DFT-r2SCAN predicts that Sr8Te3SeH8 (#12) has a cell volume per atom of 22.1 Å3/atom.
DFT-r2SCAN gives YAgS2 (#113) a cell volume per atom of 21.9 Å3/atom.
DFT-r2SCAN gives V6CrOs4Ru (Imm2) a cell volume per atom of 13.3 Å3/atom.
r²SCAN+rVV10 predicts that Ba2SrAlO (#123) has a cell volume per atom of 30.6 Å3/atom.
Stillinger-Weber (force field) gives HgZn2SSe2 (#44) a cell volume per atom of 23.5 Å3/atom.
DFT-PBEsol predicts that Mo2Ni (#140) has a cell volume per atom of 13.7 Å3/atom.
DFT-PBEsol predicts that MnAl (#51) has a cell volume per atom of 12.8 Å3/atom.
EAM (force field) gives Fe2Pt2Pd5 (C2/m) a cell volume per atom of 13.9 Å3/atom.
SevenNet-0 (machine-learned potential) gives Ga3Al2P3Sb2 (#44) a cell volume per atom of 23.8 Å3/atom.
DFT-PBEsol gives AuSnSb2 (#65) a cell volume per atom of 25.2 Å3/atom.
DFT-r2SCAN predicts that Ba2Au3 (#166) has a cell volume per atom of 32.1 Å3/atom.
DFT-PBEsol predicts that CaH2F4 (#70) has a cell volume per atom of 10.6 Å3/atom.